Simulation summary

crystal & symmetry & case & functional & remark & formation energy E$_f$ [eV] \\
\hline
monoclinic In$_7$GaP$_6$As$_2$ & Pm, monoclinic & neutral In$_\text{As}$ (next to 4 In), relative to the pure elements, supercell of 32 atoms & r²SCAN & doubtful & 2.35 \\
trigonal KBiS$_2$ & P-3m1, trigonal & neutral Va$_\text{Bi}$, relative to the pure elements, supercell of 36 atoms & r²SCAN & - & 4.65 \\
YCu4Zn2 & I4/mmm & neutral Cu vacancy, 28-atom cell, from the pure elements & HSE06 & doubtful: it includes the strain energy of another functional's geometry & 0.73 \\
Pd2Ni12Ge7 & P-6 & neutral Pd vacancy (site 1 of 2), 42-atom cell, from the pure elements & HSE06 & doubtful: it includes the strain energy of another functional's geometry & 1.62 \\